| Compound | Space group | Case | experimental value | Method | Remark | Result |
|---|---|---|---|---|---|---|
| CGe2Si2 | #160 | at 1 GPa | - | DFT (PBE) | - | volume 17 Å³ per atom |
| Ca2AuAs | #225 | (110) biaxial strain, ε = +3% | - | CHGNet 0.3.0 (machine-learned potential) | without LO-TO splitting | top optical phonon 147 cm⁻¹ |
| TiSn3S8 | #166 | - | - | SevenNet-l3i5 (machine-learned potential) | - | volume 24 Å³ per atom |
| MoVTe4 | #187 | (0001) biaxial strain, ε = -0.75% | - | DFT (PBEsol) | - | density of states within about 0.2 eV of the Fermi level 0.256 states/eV per atom; spin polarisation near the Fermi level -20.92 %; largest spin moment on one atom 0.983 μB |
| Bi-V | - | at 0.5 GPa | - | DFT (PBE) | - | density of states at the Fermi level 0.681 states/eV per atom; mean Fermi velocity 13.28 10⁵ m/s |
| HFeO2 | #31 | - | HFeO2 (α, goethite, Pnma): formation enthalpy = -133.6 kcal/mol | DFT (PBEsol) | - | energy of formation -1.2 eV per atom |
| ordered W0.5Mo0.5 | #67 | (010) biaxial strain, ε = +2% | - | DFT (PBE) | without LO-TO splitting | top optical phonon 232 cm⁻¹ |
| CaSrZr2O6 | #123 | - | - | r2SCAN meta-GGA | - | volume 14 Å³ per atom |